First-principles data

Ni2SrAs2O8 [R-3]
functional: PBEsol
maximum spin magnetic moment on a single atom: 1.563 μ_B

sodium barium ruthenium oxide NaBa3RuO6 [R-3c]
functional: PBEsol
remark: not the ground state
maximum spin magnetic moment on a single atom: 1.611 μ_B